First-principles data

crystal & symmetry & system & theory & remark & result \\
\hline
diamond cubic Si & Fd-3m & interstitial W, charge +1, spin 1/2, about C3v symmetry, nucleus: Si with 4 Si at 2.34 to 2.38 Å and 1 W at 2.50 Å, 2.5 Å from the atom with the most spin & HSE06 hybrid DFT & sensitive to the k-mesh; rough, as it's sensitive to the k-mesh; the isotropic part lacks core polarization & isotropic ²⁹Si hyperfine coupling a 46.5 MHz; axial ²⁹Si hyperfine coupling b (A∥ = a + 2b) -0.86 MHz \\
Ru single atom + V_Se(top) in free-standing InSe monolayer & - & landing site when arriving from above, periodic 63-atom sheet & HSE06+rVV10 on r2SCAN+rVV10 geometries & - & highest filled level relative to the vacuum (on the atom's side) -6.11 eV; lowest empty level relative to the vacuum (on the atom's side) -4.02 eV \\
gas-phase reaction AlMe2(NEt2) → AlHMe2 + EtN=CHMe & - & - & CCSD(T)//PBE0-D3(BJ) & not checked against measurements & reaction enthalpy at 298 K 165.9 kJ/mol \\
amorphous SiO2 with 4.1 OH per nm² & - & bis(cyclopentadienyl)ruthenium adsorbed on a full inhibitor layer of trimethoxy(propyl)silane (bound by Si(nPr)(OMe)3 + H* → SiC5H13O2* + CH4O; 2.8 per nm²), less one molecule per cell,, 1.45 nm² cell & transition-state theory on HSE06-D3(BJ)//r2SCAN+rVV10 & not checked against measurements; one patch of a glass that a learned potential made; the slab has a lower form; with estimated vibrations & Arrhenius activation energy of molecular desorption (250 °C) 0.63 eV; log10 of the rate constant of molecular desorption in s⁻¹ (150 °C) 8.7; log10 of the rate constant of molecular desorption in s⁻¹ (250 °C) 10.2; log10 of the rate constant of molecular desorption in s⁻¹ (350 °C) 11.2 \\
Si2H6 adsorbed on bare W(110) & - & coverage 0.88 per nm², intact & RPBE & partly dissociated, with a bond stretched by over 18%; at best metastable, as a reacted form is lower in r2SCAN+rVV10 & shortest bond from adsorbate Si to surface W 2.50 Å \\
otherwise clean silicon (001)-2×1 surface with one phosphorus atom just beneath the site & - & reaction SiH3* → SiH2* + H* (decomposition of an adsorbed fragment; the group's H moves to a surface Si atom that is three or more bonds from its site, and its Si atom bonds to a surface Si atom that is two bonds from its site) at the two atoms of one dimer (Si-SiH3 and Si-H), 2.36 nm² simulation cell & RPBE//r2SCAN+rVV10 & not checked against measurements; a bare dimer is flat rather than buckled in some state & reaction energy -0.63 eV; reaction energy (to the product, at the best site found) -0.95 eV \\
monoclinic HfO2 & P21/c & interstitial Rh, net spin 1 μB at charge 0 and 0 μB at charge -1 & HISS & one charge is never the lowest (negative U); a lower electronic state was found; such values missed their lab check & relaxation energy (charge 0, from the geometry of charge -1) 1.33 eV; relaxation energy (charge -1, from the geometry of charge 0) 2.07 eV \\
proton dissociation step [Zn(NH3)(H2O)5]^2+ <=> [Zn(NH3)(OH)(H2O)4]^+ + H^+ in water & - & - & ωB97M-V/SMD//B3LYP-D4 with 12 explicit outer waters & this method missed its lab check; the method's mean absolute error on like measurements is 1.6 log units & pKa at 25 °C 8.7; standard Gibbs energy of reaction at 25 °C 49.9 kJ/mol \\
gaseous SiEt4 & - & name: tetraethylsilane & r2SCAN-D4//ωB97X-D3(BJ) & not checked against measurements & vertical ionization energy 8.95 eV; adiabatic ionization energy 8.34 eV \\
gas-phase dissociation 1-C4H8⁺ → allyl⁺ + CH3 & - & parent molecule: 1-butene, allyl: allyl radical & ωB97M-V//ωB97X-D3(BJ) & not checked against measurements & dissociation energy at 0 K 1.90 eV \\
AlNi & Pm-3m, No. 221 & (211) surface plane, 16.3 Å slab cut with a step profile, in-plane cell lengths 4.95 and 8.09 Å, Al lying 2.10 Å inward of the outermost atom & r2SCAN meta-GGA & - & Bader charge 1.65 e; shortest Al-Ni distance 2.441 Å \\
(010)-oriented monoclinic HfO2 between two (001)-oriented TiN electrodes with O added at an areal density of 3.7 nm⁻² & - & O atom (bonded to 1 Ti at 1.96 Å and 2 Hf at 2.02 to 2.04 Å; 0.1 Å from the defect's centre; 1.9 Å into the monoclinic HfO2(010) from the electrode's outer plane) at an O vacancy (2.0 Å into the monoclinic HfO2(010) from the electrode's outer plane) in a stack & r2SCAN meta-GGA & one small model of the interface; includes a wider rearrangement of the stack; atoms move off their sites; the defect has rebonded away from its first site & Bader charge of O (ground state) -1.32 e; gain of electrons on the atom with a core hole (in the bands within about 1 eV of the Fermi level) -0.01 \\
beta-N4Si3 & - & magnesium at the silicon position (Mg_Si), charge -1, Cs symmetry, local vibrational mode: the 2nd highest of 3, mostly of atoms other than the defect's Mg & RPBE at r2SCAN's lattice & - & harmonic wavenumber 1183 cm-1 \\
an adatom of Ni on free-standing monolayer 1T-PtS2 & - & - & rev-vdW-DF2 & the same atoms are lower as another defect; not checked against measurements & formation energy when neutral (from fcc Ni) 1.69 eV \\
Mo & Im-3m, No. 229 & self-supporting film (orientation (110), thickness 1.12 nm), 5-atomic-layer slab, ordered H adsorption on the top side at a coverage of 7.1 × 10¹⁴ atoms/cm² & r2SCAN meta-GGA & not checked against measurements & adsorption energy per H atom (against ½ H2, negative if bound, without zero-point energy) -0.80 eV \\
zinc-blende AlSb & - & silicon at the antimony position (Si_Sb), q = -1 & PBEsol (partly with r2SCAN force constants) + T-matrix & not checked against measurements; the defect's scattering is probably a little low; a weak resonance can come from the cell's size & resonant phonon-scattering frequency 2.8 THz \\